According to r2SCAN, Sb substituting for Sc (15-fold site) in Sc5Si3 (P63/mcm) (1 in 20) has a DOS within ~0.4 eV of E_F of 0.595 states/eV per atom.
According to r2SCAN, neutral antisite W on the Al sublattice (W_Al) (next to 9 Al and 3 W) in triclinic WAl5 (P-1) (supercell size: 36 atoms) has a DOS within ~0.4 eV of E_F of 0.259 states/eV per atom.
According to HSE06, triclinic ordered Mg2Zr0.5Ti0.5O4 (P-1) has a calculated E_g of 4.69 eV.
At the HSE06 level, a neutral Fe vacancy defect (v_Fe) (8-fold site) in trigonal FeCoAl (P3m1) (supercell size: 36 atoms) shows a DOS within ~0.4 eV of E_F of 0.250 states/eV per atom, an electron spin polarization in an energy window around E_F of 1.39 % and a maximum spin magnetic moment on a single atom of 3.227 Bohr magnetons.